Crystal & System & Functional & Remark & Solution energy (taking up NH3 and giving off H2O) [eV per N] & Change on doping in the vacuum-level step (face near the dopants minus far face) [eV] \\
\hline
unsupported (111) nanosheet comprising 6 cationic layers of m-ZrO$_{2}$ (P21/c) & bare, doped with 2 N for O and 1 O vacancy per 49 Å² cell, dopants in the second cation layer & r2SCAN+rVV10 & not checked against measurements; includes a lasting rearrangement of the host; includes a move of the O vacancy to the surface & 2.866 & -0.68 \\